DFT results

tetragonal ZrGeTe (space group P4/nmm, tetragonal), +1.2% uniaxial strain along [001]
functional: r²SCAN+rVV10
energy relative to the unstrained cell: 0.450 meV/atom
uniaxial stress, positive in tension: 0.486 GPa

hexagonal InAlO3 (space group P6_3/mmc, hexagonal), -1% biaxial strain in the (0001) plane
functional: GGA-PBEsol
lattice constant a: 3.222 Å
lattice constant c: 12.00 Å
density: 5.843 g/cm³
mean distance to the nearest neighbour: 1.934 Å
shortest distance from O to its first shell of neighbours: 1.860 Å
longest distance from O to its first shell of neighbours: 1.892 Å

RuVIr2Si8 (space group P2/m), at 2.5 GPa
functional: GGA-PBE
density of states within about 0.4 eV of the Fermi level: 0.496 states/eV per atom

orthorhombic MgHf2O5 (space group Cmcm, orthorhombic), -2.4% uniaxial strain along [010]
functional: r²SCAN
calculated band gap: 5.53 eV